Simulation summary

At the transition-state theory on HSE06-D3(BJ)//r2SCAN+rVV10 level, the reaction O-SiH3* + H2O2 → O-SiH2(OH)* + H2O (oxidant's insertion; following O-H* + SiH3(NiPr2) → O-SiH3* + HNiPr2; the grafted Si is bonded to one O of the surface) on SiO2(101) surface (α-cristobalite) bearing 4.9 OH/nm² as single silanols (cell cross-section 1.63 nm² parallel to the surface) (remark: not checked against measurements) shows a log10[k(300 °C)/s⁻¹], starting from an intermediate of -1.4 and a log10[k(400 °C)/s⁻¹], starting from an intermediate of 0.4.